Calculated properties

crystal	symmetry	functional	bulk modulus [GPa]
W-Re compound WRe3	P-6m2, No. 187	r²SCAN	358
NaCrP2S6	P21/c	r²SCAN	17
InCuSiSe4	I-4, No. 82	r²SCAN+rVV10	42
manganese zirconium oxide MnZrO3	R-3, No. 148	r²SCAN+U	156
titanium niobium nitride TiNbN2	P4/mmm, No. 123	r²SCAN	312
HfTi6Sn4	R-3m	r²SCAN	110
praseodymium platinum phosphide PrPt8P2	C2/m, No. 12	r²SCAN	198
Cd5TeS4	I-4m2	r²SCAN+rVV10	58
zinc gallium aluminum sulfide ZnGaAlS4	I-4, No. 82	r²SCAN+rVV10	54
B2 NiMn	-	r²SCAN	151
W2B	I4/m	r²SCAN	346
magnesium boride MgB7	Imma, No. 74	r²SCAN	190